Computed values

Neutral v_Ti in orthorhombic TaTiSi₄ (space group #38) (supercell of 30 atoms) was studied in PBEsol, where its average nearest-neighbor outward relaxation at the defect site equals -0.107 Å and its greatest distance moved by any host atom equals 0.182 Å.
A neutral Cr vacancy in GeCrTe3 (space group R-3) (30-atom cell) was studied in rev-vdW-DF2, where its average nearest-neighbor outward relaxation at the defect site equals 0.082 Å and its greatest distance moved by any host atom equals 0.110 Å.
Neutral v_Fe in rhombohedral FeCrO₃ (space group #148) (supercell of 40 atoms) was studied in PBEsol, where its average nearest-neighbor outward relaxation at the defect site equals 0.126 Å and its greatest distance moved by any host atom equals 0.191 Å.
Within PBEsol, neutral v_Ge (site 2 of 2) in hexagonal SiGe (space group #186) (supercell of 32 atoms) is found to have an average nearest-neighbor outward relaxation at the defect site of -0.284 Å and a greatest distance moved by any host atom of 0.371 Å.
Neutral v_Al in trigonal aluminum antimonide (space group #156) (+1% biaxial strain in the (0001) plane, 36-atom supercell) was studied in PBE, where its average nearest-neighbor outward relaxation at the defect site equals -0.152 Å and its greatest distance moved by any host atom equals 0.348 Å.
Within PBEsol, neutral Mo_Ta in tetragonal Mo₂TaNb (space group #139) (-3% biaxial strain in the (001) plane, 32-atom supercell) is found to have an average nearest-neighbor outward relaxation at the defect site of -0.023 Å and a greatest distance moved by any host atom of 0.023 Å.
A neutral Si-on-C antisite (next to 1 Nb and 3 Si) in NbSiC2 (space group P63mc) (32-atom cell) was studied in LDA, where its average nearest-neighbor outward relaxation at the defect site equals 0.301 Å and its greatest distance moved by any host atom equals 0.653 Å.
Neutral v_Ga (site 2 of 3) in rhombohedral AlGa₃P₃As (space group #160) (supercell of 32 atoms) was studied in PBEsol, where its average nearest-neighbor outward relaxation at the defect site equals -0.238 Å and its greatest distance moved by any host atom equals 0.267 Å.
Within PBEsol, neutral v_B in rhombohedral CaB₃C₃ (space group #160) (supercell of 28 atoms) is found to have an average nearest-neighbor outward relaxation at the defect site of 0.038 Å and a greatest distance moved by any host atom of 0.853 Å.
A neutral Ge vacancy (site 2 of 2) in Ti6Ni16Ge7 (space group Fm-3m) (29-atom cell) was studied in PBEsol, where its average nearest-neighbor outward relaxation at the defect site equals -0.117 Å and its greatest distance moved by any host atom equals 0.117 Å.
Neutral As_Ga in CuPt-type GaInAs₂ (supercell of 28 atoms) was studied in PBEsol, where its average nearest-neighbor outward relaxation at the defect site equals 0.109 Å and its greatest distance moved by any host atom equals 0.168 Å.
Within PBE+D3(BJ), a neutral Ta vacancy (site 2 of 2) in Ta2WReS8 (space group Pmm2) (24-atom cell) is found to have an average nearest-neighbor outward relaxation at the defect site of -0.053 Å and a greatest distance moved by any host atom of 0.079 Å.
Within PBEsol, a neutral Co-on-Pt antisite in RuCo2PtAl4 (space group Cmmm) (under -1.5% of biaxial strain in the (001) plane ({100} on the underlying tetragonal axes), 32-atom cell) is found to have an average nearest-neighbor outward relaxation at the defect site of -0.042 Å and a greatest distance moved by any host atom of 0.077 Å.
Neutral Sc_In in rhombohedral InScN₂ (space group #166) (supercell of 28 atoms) was studied in PBE, where its average nearest-neighbor outward relaxation at the defect site equals -0.054 Å and its greatest distance moved by any host atom equals 0.062 Å.
Neutral v_Al in tetragonal Bi₂AlGa (space group #115) (supercell of 32 atoms) was studied in PBE, where its average nearest-neighbor outward relaxation at the defect site equals -0.388 Å and its greatest distance moved by any host atom equals 0.389 Å.
Within PBEsol, neutral v_Hg in rhombohedral HgMgS₂ (space group #160) (supercell of 28 atoms) is found to have an average nearest-neighbor outward relaxation at the defect site of -0.158 Å and a greatest distance moved by any host atom of 0.227 Å.
A neutral As vacancy (site 3 of 7) in GaAl6As7 (space group Cm) (42-atom cell) was studied in PBE, where its average nearest-neighbor outward relaxation at the defect site equals -0.220 Å and its greatest distance moved by any host atom equals 0.664 Å.
Within PBEsol, neutral v_N (site 1 of 2) in beta-silicon nitride (supercell of 28 atoms) is found to have an average nearest-neighbor outward relaxation at the defect site of -0.093 Å and a greatest distance moved by any host atom of 0.095 Å.
Neutral v_Tc in tetragonal Tc₂ThSi₂ (space group #139) (25-atom supercell, +1.6% in-plane biaxial strain, (001)-oriented in the ordered crystal's frame) was studied in PBEsol, where its average nearest-neighbor outward relaxation at the defect site equals -0.072 Å and its greatest distance moved by any host atom equals 0.076 Å.
Within PBEsol, neutral v_As in WC-type tantalum arsenide (supercell of 36 atoms) is found to have an average nearest-neighbor outward relaxation at the defect site of -0.028 Å and a greatest distance moved by any host atom of 0.068 Å.
A neutral Co-on-Be antisite in BeCo (space group Pm-3m) (32-atom cell) was studied in PBE, where its average nearest-neighbor outward relaxation at the defect site equals 0.046 Å and its greatest distance moved by any host atom equals 0.046 Å.
A neutral O vacancy (site 1 of 4) in Mg7ZnO8 (space group P2/m) (32-atom cell) was studied in PBE, where its average nearest-neighbor outward relaxation at the defect site equals 0.013 Å and its greatest distance moved by any host atom equals 0.016 Å.
Within PBEsol, a neutral Ge vacancy (site 3 of 5) in Ge5Sn (space group P3m1) (24-atom cell) is found to have an average nearest-neighbor outward relaxation at the defect site of -0.457 Å and a greatest distance moved by any host atom of 1.080 Å.
Neutral Mo_S (next to 2 Mo and 1 Re) in orthorhombic ReVMo₂S₈ (space group #25) (supercell of 24 atoms) was studied in rev-vdW-DF2, where its average nearest-neighbor outward relaxation at the defect site equals -0.134 Å and its greatest distance moved by any host atom equals 0.258 Å.
A neutral As vacancy (site 3 of 5) in In3Al3PAs5 (space group Pmm2) (24-atom cell) was studied in PBE, where its average nearest-neighbor outward relaxation at the defect site equals -0.186 Å and its greatest distance moved by any host atom equals 0.807 Å.
Neutral Si_Zn in chalcopyrite zinc silicon phosphide (supercell of 32 atoms) was studied in LDA, where its average nearest-neighbor outward relaxation at the defect site equals -0.044 Å and its greatest distance moved by any host atom equals 0.057 Å.
Within PBE, neutral v_As (site 1 of 7) in monoclinic Al₄Ga₃As₇ (space group #8) (supercell of 42 atoms) is found to have an average nearest-neighbor outward relaxation at the defect site of -0.263 Å and a greatest distance moved by any host atom of 0.367 Å.
Neutral v_Al in cubic Ga₃AlSb₄ (space group #215) (supercell of 32 atoms) was studied in PBE, where its average nearest-neighbor outward relaxation at the defect site equals -0.357 Å and its greatest distance moved by any host atom equals 0.357 Å.
Within PBEsol, a neutral Ge vacancy in SnGeO4 (space group Pnc2) (24-atom cell) is found to have an average nearest-neighbor outward relaxation at the defect site of 0.096 Å and a greatest distance moved by any host atom of 0.309 Å.
Neutral Ga_As (next to 1 Al and 3 Ga) in CuPt-ordered AlGaAs₂ (space group #160) (supercell of 64 atoms) was studied in PBE, where its average nearest-neighbor outward relaxation at the defect site equals 0.003 Å and its greatest distance moved by any host atom equals 0.056 Å.
Neutral v_N (site 2 of 6) in monoclinic Al₃Ga₂InN₆ (space group #8) (supercell of 36 atoms) was studied in PBE, where its average nearest-neighbor outward relaxation at the defect site equals 0.006 Å and its greatest distance moved by any host atom equals 0.136 Å.
Within r2SCAN, a neutral Sb vacancy (site 3 of 3) in Ga2Al2AsSb3 (space group Pm) (32-atom cell) is found to have an average nearest-neighbor outward relaxation at the defect site of -0.323 Å and a greatest distance moved by any host atom of 0.878 Å.